Simulation summary

ordered Cd0.25Zn0.75S0.25Te0.75 in Pm, Hg incorporated on the Cd sublattice (Hg_Cd), site fraction 1/4 / AK13 / calculated maximum gap around the Fermi energy 1.682 eV / calculated ε(lowest unoccupied) − ε(highest occupied) 1.682 eV
Mg2Pb3S4Se in R-3m / r²SCAN / reciprocal of the direction-averaged inverse hole effective mass 0.295 m_e
ReSeTe in P-1 / rVV10 (remark: doubtful) / m_e* 1.90 m_e
Cs2Mn3Se4 in Ibam, neutral native Mn interstitial (Mn_i), 36-atom supercell, elemental reference states / LDA (remark: not the ground state; doubtful: it includes the strain energy of another functional's geometry) / formation energy 1.40 eV